Calculated properties

- MnFe2Pd4Ni5 [Pmm2], +1% biaxial strain in the (001) plane: LDA density of states within about 0.4 eV of the Fermi level 1.006 states/eV per atom, spin polarisation near the Fermi level -35.99 %, largest spin moment on one atom 3.361 μB
- Hf2N2ClBr [Pmm2]: PET-OMat-S+D3(BJ) (machine-learned potential) formation energy -1.99 eV per atom
- PbSnNCl [R3m]: PET-MAD-S 1.6 (machine-learned potential) bulk modulus 33 GPa
- Mg2CdZnTe4 [Pm]: LDA mean electron effective mass 0.10 electron masses